NiFe3N in Pm-3m, cubic
functional: PBEsol
remark: doubtful
density of states within about 0.2 eV of the Fermi energy: 1.123 states/eV per atom

RuCuCo in Imm2, orthorhombic, at the lattice parameters of RuIrCo
functional: r2SCAN
density of states within about 0.2 eV of the Fermi energy: 0.811 states/eV per atom
average Fermi velocity: 3.180 10⁵ m/s
near-E_F spin polarization: -23.77 %
highest spin moment of any atom: 2.045 μ_B

GaAlNSb in Pmm2, orthorhombic
functional: LDA
density of states within about 0.2 eV of the Fermi energy: 0.309 states/eV per atom
average Fermi velocity: 7.308 10⁵ m/s

SrCaNi4As4 in C2/m, monoclinic, uniaxial strain ∥ [100]: +3%, transverse dimensions constant
functional: PBEsol
density of states within about 0.2 eV of the Fermi energy: 0.554 states/eV per atom
E(ε) − E(0): 5.422 meV per atom
uniaxial tensile stress (negative in compression): 3.398 GPa

Ba2Mn3As2O2 in I-4m2, -3% uniaxial strain along [110], other dimensions held
functional: revPBE
density of states within about 0.2 eV of the Fermi energy: 0.366 states/eV per atom
highest spin moment of any atom: 3.938 μ_B

ZrTaN2 in P-6m2
functional: PBE
density of states within about 0.2 eV of the Fermi energy: 0.375 states/eV per atom
average Fermi velocity: 4.410 10⁵ m/s
G_VRH: 163.6 GPa
VRH-averaged elastic modulus E: 412.4 GPa
elastic stiffness constant C11: 536.9 GPa
elastic stiffness constant C12: 173.6 GPa

rock-salt indium monoarsenide
functional: PBE
density of states within about 0.2 eV of the Fermi energy: 0.607 states/eV per atom
average Fermi velocity: 8.019 10⁵ m/s
G_VRH: 25.11 GPa
VRH-averaged elastic modulus E: 66.34 GPa
energy relative to zinc blende: 195.8 meV per atom
polycrystalline Poisson's ratio ν (Hill average): 0.321
measured: InAs (F-43m): shear modulus = 30.5 GPa (isotropic average), Young's modulus = 74 GPa, Poisson's ratio = 0.28 (polycrystal)

Hf2ZrWSi4 in Pmmm, orthorhombic, P = 12 GPa
functional: PBE
density of states within about 0.2 eV of the Fermi energy: 0.531 states/eV per atom

ordered Cr3Ga0.5Al0.5 in Pm-3, cubic
functional: LDA
density of states within about 0.2 eV of the Fermi energy: 0.668 states/eV per atom

MoReS3Te in P3m1, trigonal
functional: LDA
density of states within about 0.2 eV of the Fermi energy: 0.520 states/eV per atom
highest spin moment of any atom: 0.002 μ_B

ordered Mg0.5Cd0.5 in Pm-3m, cubic
functional: LDA
density of states within about 0.2 eV of the Fermi energy: 0.344 states/eV per atom
average Fermi velocity: 12.59 10⁵ m/s

CaZn2NSb in Pmmm, orthorhombic
functional: PBE
density of states within about 0.2 eV of the Fermi energy: 0.281 states/eV per atom

ScBN2 in P-6m2, hexagonal, at the lattice parameters of AlBN2
functional: r2SCAN+rVV10
remark: doubtful
density of states within about 0.2 eV of the Fermi energy: 0.089 states/eV per atom

Ti3VSi3Ge in Pm, +1% biaxial strain in the (010) plane
functional: PBEsol
density of states within about 0.2 eV of the Fermi energy: 0.636 states/eV per atom
E(ε) − E(0): 1.575 meV per atom
mean in-plane normal stress in the tension-positive convention: 1.852 GPa

FeNiBP in Pm, monoclinic, P = 8 GPa
functional: PBEsol
density of states within about 0.2 eV of the Fermi energy: 0.548 states/eV per atom

ZnAl2SiO6 in P4/mmm, tetragonal
functional: PBE
density of states within about 0.2 eV of the Fermi energy: 0.142 states/eV per atom

AuGeN in P63mc, hexagonal
functional: PBE
density of states within about 0.2 eV of the Fermi energy: 0.197 states/eV per atom

InWAs3 in R-3c
functional: TPSS
density of states within about 0.2 eV of the Fermi energy: 0.486 states/eV per atom

body-centered cubic elemental potassium
functional: PBEsol
density of states within about 0.2 eV of the Fermi energy: 0.726 states/eV per atom
average Fermi velocity: 8.463 10⁵ m/s
G_VRH: 1.36 GPa
VRH-averaged elastic modulus E: 3.65 GPa
elastic stiffness constant C11: 4.30 GPa
elastic stiffness constant C12: 3.51 GPa
measured: shear modulus = 1.3 GPa (bcc), Young's modulus = 3.54 GPa (bcc, 90 K), C11 = 3.7 GPa (300 K), C12 = 3.1 GPa (cubic, single crystal, 298 K, adiabatic)

body-centered cubic strontium
functional: PBEsol+D3(BJ)
density of states within about 0.2 eV of the Fermi energy: 1.128 states/eV per atom

BiSbO2Te2 in Cmmm, orthorhombic, at the lattice parameters of BiSbO2Se2
functional: PBE
density of states within about 0.2 eV of the Fermi energy: 0.347 states/eV per atom

NiAl5 in P4/mmm
functional: PBEsol
density of states within about 0.2 eV of the Fermi energy: 0.381 states/eV per atom

TaNbGa6 in P4/mmm, -1.5% biaxial strain in the (001) plane
functional: LDA
density of states within about 0.2 eV of the Fermi energy: 0.162 states/eV per atom

MnP-type platinum monosilicide, (001) plane strained biaxially by -1.2%
functional: PBE
remark: doubtful: the k-mesh, or the interpolation on it, may be too coarse
density of states within about 0.2 eV of the Fermi energy: 0.230 states/eV per atom

Pd2Ni2GeSi3 in Pm, +1.5% biaxial strain in the (010) plane
functional: PBEsol
density of states within about 0.2 eV of the Fermi energy: 0.282 states/eV per atom
E(ε) − E(0): 2.528 meV per atom
mean in-plane normal stress in the tension-positive convention: 1.291 GPa

delta-tungsten mononitride in P-6m2, hexagonal, ε_[1-100] = -1.6%, uniaxial
functional: PBEsol
density of states within about 0.2 eV of the Fermi energy: 0.518 states/eV per atom
average Fermi velocity: 7.036 10⁵ m/s

SrCaZrMnO6 in Pmmm, orthorhombic
functional: LDA
remark: doubtful
density of states within about 0.2 eV of the Fermi energy: 0.088 states/eV per atom
near-E_F spin polarization: 99.99 %

B1 cerium monotelluride, (001) plane strained biaxially by +1.5%
functional: PBEsol
remark: doubtful
density of states within about 0.2 eV of the Fermi energy: 3.981 states/eV per atom

TiPd2Zn in P4/mmm, tetragonal, (001) plane strained biaxially by +2%
functional: PBEsol
density of states within about 0.2 eV of the Fermi energy: 0.839 states/eV per atom
average Fermi velocity: 3.025 10⁵ m/s
E(ε) − E(0): 8.079 meV per atom
mean in-plane normal stress in the tension-positive convention: 5.166 GPa

PbGe in F-43m, cubic
functional: LDA (VWN)
density of states within about 0.2 eV of the Fermi energy: 0.200 states/eV per atom
average Fermi velocity: 8.239 10⁵ m/s

antiperovskite Sc3BPb
functional: rSCAN
density of states within about 0.2 eV of the Fermi energy: 0.222 states/eV per atom

GaSn2 in Fm-3m, cubic
functional: PBE
remark: doubtful
density of states within about 0.2 eV of the Fermi energy: 0.633 states/eV per atom
average Fermi velocity: 9.712 10⁵ m/s